Calculated properties

Calculations on RbLiPtF₆ (space group P312, No. 149) with DFT (r2SCAN) yield a wavenumber of the lowest-lying optical phonon at the Brillouin zone centre (negative if imaginary) of 62.05 cm⁻¹. Calculations on V₅TaIr₂ (space group P4̄m2, No. 115) with SevenNet-l3i5 (machine-learned potential) yield a wavenumber of the lowest-lying optical phonon at the Brillouin zone centre (negative if imaginary) of 84.91 cm⁻¹.